{"compound": "BaTi2N3", "space_group": "Immm", "method": "HSE06", "density of electronic states g(E) within roughly 0.2 eV on either side of the Fermi level [states/eV per atom]": 0.288, "polycrystalline shear modulus in the Voigt-Reuss-Hill approximation [GPa]": 93.45, "Hill Young's modulus EH [GPa]": 239.0, "νH": 0.279, "longitudinal sound speed in the polycrystalline material [km s⁻¹]": 7.249, "transverse wave speed cT in a polycrystalline solid [km s⁻¹]": 4.016}
{"compound": "TiMoS3Se", "space_group": "P3m1", "system": "ε_[11-20] = +2.25%, uniaxial", "method": "HSE06+D3(BJ)", "density of electronic states g(E) within roughly 0.2 eV on either side of the Fermi level [states/eV per atom]": 0.169, "energy relative to the unstrained structure [meV atom⁻¹]": 4.974, "uniaxial stress σ (positive in tension) [GPa]": 3.901}